First-principles data

LaNiP2V (I-4m2, #119) was studied in PBEsol+DMFT, where its largest local d moment surviving at long times in the paramagnet equals 0.699 Bohr magnetons and its maximum instantaneous local moment of a d shell equals 1.965 Bohr magnetons.
Within PBEsol+DMFT, a neutral vacant Au site in AuCo2Se4 (I4_1/amd, #141) (28-atom simulation cell) is found to have a largest local d moment surviving at long times in the paramagnet of 0.087 Bohr magnetons and a maximum instantaneous local moment of a d shell of 1.355 Bohr magnetons.
Ti4SnTe8 (R-3m) was studied in PBEsol+DMFT, where its largest local d moment surviving at long times in the paramagnet equals 0.485 Bohr magnetons and its maximum instantaneous local moment of a d shell equals 1.679 Bohr magnetons.
A neutral vacant Sr site in Fe2LiN3Sr2 (C2/c, #15) (32-atom simulation cell) was studied in PBEsol+DMFT, where its largest local d moment surviving at long times in the paramagnet equals 2.273 Bohr magnetons and its maximum instantaneous local moment of a d shell equals 2.624 Bohr magnetons.
Within PBEsol+DMFT, neutral antisite Ga on the Fe sublattice in FeGaInO4 (Imma, #74) (28-atom simulation cell) is found to have a largest local d moment surviving at long times in the paramagnet of 3.868 Bohr magnetons and a maximum instantaneous local moment of a d shell of 3.888 Bohr magnetons.
Within PBEsol+DMFT, the (100) face of FeO6Pb2Ta (I4/m, #87) (5.6 Å thick layer) (remark: not the ground state) is found to have a largest local d moment surviving at long times in the paramagnet of 4.660 Bohr magnetons and a maximum instantaneous local moment of a d shell of 4.692 Bohr magnetons.
Neutral antisite Au on the Pd sublattice in AuPdZr2 (P4/mmm, #123) (32-atom simulation cell) was studied in PBEsol+DMFT, where its largest local d moment surviving at long times in the paramagnet equals 0.023 Bohr magnetons and its maximum instantaneous local moment of a d shell equals 0.774 Bohr magnetons.
A (11-20) film of LaFe2Si (about 8 Å thick (on the ordered crystal's own axes), with Mn for the outermost Fe) was studied in PBEsol+DMFT, where its largest local d moment surviving at long times in the paramagnet equals 2.909 Bohr magnetons and its maximum instantaneous local moment of a d shell equals 3.214 Bohr magnetons.
Fe2Ge (P-62m, #189) was studied in PBEsol+DMFT, where its largest local d moment surviving at long times in the paramagnet equals 1.936 Bohr magnetons, its maximum instantaneous local moment of a d shell equals 2.369 Bohr magnetons and its quasi-particle mass in units of the bare band mass equals 4.064.
A (100) film of Co3Ni2Pt (about 11 Å thick, orientation given in the ordered crystal's axes, with copper in place of the outermost nickel) was studied in PBEsol+DMFT, where its largest local d moment surviving at long times in the paramagnet equals 1.552 Bohr magnetons, its maximum instantaneous local moment of a d shell equals 1.870 Bohr magnetons and its quasi-particle mass in units of the bare band mass equals 2.917.
Within PBEsol+DMFT, calcite-type BO3Ti is found to have a largest local d moment surviving at long times in the paramagnet of 0.977 Bohr magnetons and a maximum instantaneous local moment of a d shell of 1.314 Bohr magnetons.
N4Ti3V2 (C2/m, #12) was studied in PBEsol+DMFT, where its largest local d moment surviving at long times in the paramagnet equals 0.132 Bohr magnetons, its maximum instantaneous local moment of a d shell equals 1.804 Bohr magnetons and its quasi-particle mass in units of the bare band mass equals 1.239.
Hf substituting for Pb in tetragonal PbTiO3 (P4mm) (1 in 8) was studied in PBEsol+DMFT (remark: doubtful: the result may have an error that comes from the set-up or the analysis), where its largest local d moment surviving at long times in the paramagnet equals 0.041 Bohr magnetons and its maximum instantaneous local moment of a d shell equals 1.156 Bohr magnetons.
Ir3Ru (Fmmm) was studied in PBEsol+DMFT, where its largest local d moment surviving at long times in the paramagnet equals 0.095 Bohr magnetons, its maximum instantaneous local moment of a d shell equals 1.563 Bohr magnetons and its quasi-particle mass in units of the bare band mass equals 1.060.
The (010) surface of PtNi2Cu3 (Cm) (5.2 Å film) was studied in PBEsol+DMFT, where its largest local d moment surviving at long times in the paramagnet equals 0.762 Bohr magnetons, its maximum instantaneous local moment of a d shell equals 1.041 Bohr magnetons and its quasi-particle mass in units of the bare band mass equals 2.615.
MnO3Sc (P2_1/c, #14) was studied in PBEsol+DMFT (remark: not the ground state), where its largest local d moment surviving at long times in the paramagnet equals 3.887 Bohr magnetons and its maximum instantaneous local moment of a d shell equals 3.972 Bohr magnetons.
Within PBEsol+DMFT, a Cl dopant on a B site in BNi2 (I4/mcm, #140) (1-in-8 replacement) is found to have a largest local d moment surviving at long times in the paramagnet of 0.071 Bohr magnetons and a maximum instantaneous local moment of a d shell of 1.035 Bohr magnetons.
The (010) face of Al3Mn2Si2 (Cm, #8) (4.5 Å thick layer) was studied in PBEsol+DMFT, where its largest local d moment surviving at long times in the paramagnet equals 2.805 Bohr magnetons and its maximum instantaneous local moment of a d shell equals 3.113 Bohr magnetons.
Within PBEsol+DMFT, a neutral vacant Mo site in Ba2MoO6Ti (Fm-3m, #225) (40-atom simulation cell) is found to have a largest local d moment surviving at long times in the paramagnet of 0.257 Bohr magnetons and a maximum instantaneous local moment of a d shell of 1.598 Bohr magnetons.
Within PBEsol+DMFT, Fe2MnSi (Fm-3m, #225) is found to have a largest local d moment surviving at long times in the paramagnet of 2.666 Bohr magnetons and a maximum instantaneous local moment of a d shell of 3.012 Bohr magnetons.
An Al dopant on a Pt site in L12 MnPt3 (Pm-3m, #221) (1-in-24 replacement) was studied in PBEsol+DMFT, where its largest local d moment surviving at long times in the paramagnet equals 3.949 Bohr magnetons and its maximum instantaneous local moment of a d shell equals 4.056 Bohr magnetons.
Within PBEsol+DMFT, In3Ir2TiZr2 (Amm2, #38) is found to have a largest local d moment surviving at long times in the paramagnet of 0.086 Bohr magnetons, a maximum instantaneous local moment of a d shell of 1.574 Bohr magnetons and a quasi-particle mass in units of the bare band mass of 1.040.
Within PBEsol+DMFT, Co4Cu (I4/m) is found to have a largest local d moment surviving at long times in the paramagnet of 0.960 Bohr magnetons, a maximum instantaneous local moment of a d shell of 1.655 Bohr magnetons and a quasi-particle mass in units of the bare band mass of 2.713.
BaCu3O4 (Cmmm, #65) was studied in PBEsol+DMFT, where its largest local d moment surviving at long times in the paramagnet equals 0.463 Bohr magnetons, its maximum instantaneous local moment of a d shell equals 0.909 Bohr magnetons and its quasi-particle mass in units of the bare band mass equals 3.191.